Computed values

phonons alone in PBEsol, at 300 K gives NiBe2 (Fddd) an electron λ$_{mfp}$(300 K) of 12.9 nm.
phonons alone in PBEsol, at 300 K predicts that fcc Ca (Fm-3m) has an electron λ$_{mfp}$(300 K) of 13.5 nm.